Computed values

rev-vdW-DF2 run on the reaction CH3CHC(O)CHCHCHCH* + O* → CH2CHC(O)CHCHCHCH* + OH* on Ni(111) (remark: this method missed its lab check; close to its periodic image, so may depend on the cell's size) finished: activation barrier from the separately adsorbed reactants = 1.16 eV